According to RPBE ΔSCF on r2SCAN+rVV10 geometries, a surface Ni atom (bonded to H, 6 Al and 4 Ni; 0.2 Å below the adsorbate-free surface's top heavy atom; one of 2 alike) beside reacted HI (split into I (on Al and Ni) and H (on Ni)) on NiAl(110) (clean surface) (adsorbate coverage of 1.08 per nm²) (remark: its lab check passed, but had no case like this; other products may be lower) has a core-level Ni 2p3/2 binding energy (from the Fermi level, calibrated to one measured line) of 852.79 eV and a core-level Ni 2p3/2 binding-energy shift (relative to the substrate's own line) of -0.08 eV.
At the RPBE ΔSCF on r2SCAN+rVV10 geometries level, a surface Ni atom (bonded to 5 Si, and to Cl and Ti of the adsorbate; 0.3 Å above the adsorbate-free surface's top heavy atom) beside reacted TiCl4 (split into Cl3Ti (on Ni and Si) and Cl (on Si)) on bare NiSi(010), in the setting Pnma, whose b is the shortest axis (coverage 0.89 per nm²) (remark: its lab check passed, but had no case like this; the thin slab distorts; the surface is metastable, as it has a lower form; its calibration, in a metal, may not carry over; other products may be lower) shows a core-level Ni 2p3/2 binding energy (from the Fermi level, calibrated to one measured line) of 852.75 eV.